Li2BeGeS4 [Pna21] was studied in HSE06, where its calculated minimum vertical gap between the valence and conduction bands equals 3.71 eV and its calculated fundamental gap including spin–orbit effects equals 3.70 eV. Within Boltzmann equation in r2SCAN, K4SnO4 [No. 2] (temperature: 300) is found to have an average lattice thermal conductivity at 300 K (r2SCAN) of 1.27 W/(m·K), a κ_lat along the lowest-conductivity axis (T = 300 K, BTE, r²SCAN) of 1.14 W/(m·K), a highest-to-lowest directional ratio of lattice thermal conductivity κ_l at 300 K obtained by solving the BTE with r2SCAN force constants of 1.29, a mean fractional phonon linewidth at T = 300 K from r²SCAN Boltzmann transport calculations of 5.60 % and a r2SCAN BTE coherent share of κ_lat at 300 K of 31.00 %. BaMgSnBi [P4/nmm] was studied in r2SCAN+rVV10, where its density equals 6.06 g/cc, its atomization energy per atom equals 3.17 eV per atom and its DOS at the Fermi level equals 0.325 per eV per atom. The (10-12) face of ThCoSi [No. 194] was studied in r2SCAN, where its electron work function equals 3.68 eV.